We ran DD-PBE0 on HSE06 geometries on Re on Zn's site in wurtzite ZnO [P63mc] (charge +2, spin 3/2, about Cs symmetry, nucleus: Re with 5 O at 1.92 to 2.09 Å, part of the defect and with the most spin) (remark: transition-metal guests' couplings missed their lab check; the orbital term is left out, and may be large) and found that its anisotropic ¹⁸⁷Re hyperfine constant b (A∥ = a + 2b) is -17.3 MHz.